Simulation summary

compound & space group & case & method & remark & surface energy per unit area [J/m2] \\
\hline
HfAu$_{5}$ (010) surface & Cmmm & 12.0 Å thick layer & HISS & doubtful: it includes the strain energy of another functional's geometry & 1.07 \\
AuInSb (110) surface & F$\bar{4}$3m & 9.4 Å thick layer & r2SCAN+SOC & doubtful: it includes the strain energy of another functional's geometry & 0.40 \\
YIr$_{2}$GaSi (100) surface & P4/nmm & 8.1 Å thick layer & GGA-PBEsol & - & 1.86 \\
Pb4CdS5 & I4/m & (100) surface, 9.2 Å film & PET-MAD-S 1.6 (machine-learned potential) & - & 0.37 \\
RbCl3 & P-1 & (100) surface, 22.0 Å film & r²SCAN & doubtful: the cell may not be fully relaxed & 0.08 \\
CsVO$_{3}$ (010) surface & Pbcm & 6.1 Å thick layer & r²SCAN & - & 0.18 \\
CaInF$_{6}$ (001) surface & Fm$\bar{3}$m & 17.2 Å thick layer & r2SCAN+D3(BJ) & - & 0.33 \\
SrAuIn (100) surface & Pnma & 11.5 Å thick layer & GGA-PBEsol & - & 0.90 \\
Y5PtZn4 & P4/mmm & (110) surface, 7.5 Å film & PET-OMAD-S (machine-learned potential) & - & 1.05 \\
TiAl (010) surface & Pmma & 5.8 Å thick layer & r2SCAN+D3(BJ)-ATM & - & 1.91 \\
YAuCuSi2 & I-4m2 & (100) surface, 6.1 Å film & GGA-PBEsol & - & 1.60 \\
PtPd (11$\bar{2}$0) surface & P$\bar{6}$m2 & 4.1 Å thick layer & LDA & doubtful: it includes the strain energy of another functional's geometry & 2.54 \\
PtPd$_{2}$Au (11$\bar{2}$0) surface & C2/m & 4.2 Å thick layer & r²SCAN & - & 1.77 \\
L21 HoCu2In(110) & - & 4.6 Å thick layer & GGA-PBEsol & - & 1.10 \\
Cu2CdGeSe4 & Pmn21 & (110) surface, 10.4 Å film & r²SCAN & - & 0.26 \\
MnRh$_{5}$In$_{4}$ (101) surface & P4/mmm & 6.2 Å thick layer & r²SCAN & - & 2.01 \\
Y$_{5}$Bi$_{4}$Se (110) surface & I4/m & 13.7 Å thick layer & GGA-PBEsol & - & 0.86 \\
Sc$_{2}$MnGe$_{2}$ (100) surface & P4/mbm & 9.8 Å thick layer & GGA-PBEsol & not the ground state & 1.86 \\
Zr$_{4}$Ru (110) surface & I4/m & 11.0 Å thick layer & PET-OMAD-S (machine-learned potential) & - & 1.67 \\
Sr5CaZn4 & P4/mmm & (110) surface, 8.2 Å film & LDA & - & 0.85 \\
In$_{4}$GaAs$_{4}$Sb (100) surface & I$\bar{4}$m2 & 6.5 Å thick layer & GGA-PBEsol & - & 0.55 \\
Sc$_{3}$Pd$_{2}$Ni (10$\bar{1}$0) surface & P$\bar{3}$m1 & 7.9 Å thick layer & SG4 & doubtful: it includes the strain energy of another functional's geometry & 1.60 \\
ScNbSi (100) surface & P4/nmm & 9.6 Å thick layer & PET-OMAD-S (machine-learned potential) & - & 1.99 \\
Ti4RhPd & P4/mmm & (110) surface, 8.6 Å film & HSE06 & doubtful: it includes the strain energy of another functional's geometry & 2.19 \\